## amorphous InGaZnO₄ with one O atom replaced by Cl, at an O site originally bonded to Ga at 1.82 Å, Zn at 2.01 Å, In at 2.11 Å
r2SCAN results
remark: a learned potential made the glass; not checked against measurements; one site in one model; the ion has left its site, so it's more like an interstitial near a neutral vacancy
(+/-) level's depth below the conduction band minimum: -0.70 eV